DFT results

With M06-HF, we obtain for In2AlN3 in P3m1 (-3% biaxial strain in the (0001) plane) a calculated Eg (direct) of 7.547 eV. Calculations on TaYC2 in R-3m with HSE12 yield a calculated energy band gap of 0.00 eV. Calculations on KRbCl2F2 in Cmcm with WC (remark: doubtful: it includes the strain energy of another functional's geometry) yield a formation energy per atom of -1.99 eV per atom. With DFT (PBEsol), we obtain for CrTaSiC3 in P3m1 (remark: without LO-TO splitting) an ω_max(Γ) of 744 cm^-1. Calculations on Ni2Y2Te in P-6m2 (ε_biax = -1% in the (0001) plane) with DFT (PBEsol) yield a calculated energy band gap of 0.00 eV. Calculations on Ga2Na2SeTe3 in C2 with DFT (r2SCAN) yield a hole effective mass (harmonic mean over directions) of 0.456 m_e. Calculations on YSeO3F in P21/m with DFT (r2SCAN) yield a calculated energy band gap of 4.45 eV. Calculations on B4P2AsSb in P-4m2 with hybrid DFT (HSE06) yield a bulk modulus B of 148 GPa. With CHGNet 0.3.0+D3(BJ) (machine-learned potential), we obtain for SF6 in Im-3m (under an applied pressure of 8 GPa) (remark: without LO-TO splitting) an ω_max(Γ) of 818 cm^-1. With hybrid DFT (HSE06), we obtain for CuPtPS2 in Cmc21 a calculated energy band gap of 0.82 eV. Calculations on WC-type ZrSe in P-6m2 with rev-vdW-DF2 yield a mean density of states in a window of roughly ±0.4 eV centred on EF of 0.204 states/eV per atom. With hybrid DFT (HSE06), we obtain for IrAlF6 in R-3 an elastic constant C33 of 113.1 GPa, an elastic constant C44 of 73.52 GPa, a Voigt-Reuss-Hill Poisson ratio ν_VRH of 0.129, a vL (polycrystal) of 4.153 km s⁻¹, a polycrystalline transverse sound velocity of 2.711 km s⁻¹ and a Debye temperature ΘD from the average sound velocity of 388.6 K.